zinc-blende GaAs (F-43m), Ga on As's site, net spin 1 μB at charge -1 and 0 μB at charge -2; DD-r2SCAN (remark: such values missed their lab check); emission width at 0 K (electron capture at charge -1) 0.16 eV; emission width at 0 K (hole capture at charge -2) 0.12 eV
bilayer of GaSe-type GaInS2 (S-In-Ga-S from the bottom) on HfSe2 in AbC BccB stacking, stacking written from the bottom layer up, anion sites capitalized, lattice mismatch fully accommodated by strain; DFT (LDA) (remark: not checked against measurements); valence band maximum relative to the vacuum above -5.222 eV; conduction band minimum relative to the vacuum above -4.973 eV
single sulfur atom on a pristine suspended graphene membrane, position: landing site; r2SCAN+rVV10; distance from the sheet's mid-plane 1.98 Å; Bader charge of S -0.11 e; magnetic moment in the PAW sphere of S 0.00 μB; shortest distance from the guest S to the sheet's C 1.90 Å; largest displacement of an atom of the sheet 0.49 Å; net spin moment 0.00 μB
amorphous In-Ga-Zn oxide (In:Ga:Zn = 5:1:6), Zn atom (neighbours O at 1.91, 1.93, 2.09 and 2.12 Å; nearest metal Zn at 2.80 Å), defect-free, quenched sample 7; r2SCAN ΔSCF (remark: not checked against measurements; a learned potential made the glass); core-level Zn 2p binding-energy shift (relative to its element's mean in the defect-free film) 0.57 eV